Computed values

| Compound | System | Functional | Remark | Greatest force pulling the departing fragment back [eV/Å] | Rise of the departing fragment at the greatest force [Å] |
|---|---|---|---|---|---|
| amorphous HfO2 with 6.7 OH per nm² | recoil ejection of Hf(OH) from the surface, kick along the outward normal to the group Hf(OH) as a whole, which has 6 Hf-O bonds to the surface and whose Hf lies 2.22 Å below the highest atom, 1.19 nm² cell at 0 K, one trajectory after a recoil of 14.71 eV, the departing fragment being the kicked atoms with any ligands that hung on them, less any that have broken away | r2SCAN molecular dynamics | may be off, as the trajectory didn't conserve energy well; a learned potential made the glass | 6.88 | 2.63 |
| initially bare Si(100), with buckled dimers (p(2×2)), then modified (added Br: 8.5 per nm²) | recoil ejection of Br from the surface, kick along the outward normal to the Br atom, which has 1 Br-Si bond to the surface and is outermost, 1.18 nm² cell at 0 K, one trajectory after a recoil of 3.668 eV, the departing fragment being the kicked atoms with any ligands that hung on them, less any that have broken away | r2SCAN molecular dynamics | - | 2.27 | 1.42 |
| pristine Al(110) after an uptake of 13.3 Cl atoms nm⁻² | recoil ejection of AlCl from the surface, kick along the outward normal to the group fragment of 1 Al and 1 Cl as a whole with ligands that it shared with its neighbours, which has 6 Al-Al and 1 Cl-Al bonds to the surface and whose Al lies 5.69 Å below the highest atom, 0.90 nm² cell at 0 K, one trajectory after a recoil of 6.039 eV, the departing fragment being the kicked atoms with any ligands that hung on them, less any that have broken away | r2SCAN molecular dynamics | may be off, as the trajectory didn't conserve energy well | 3.43 | 1.25 |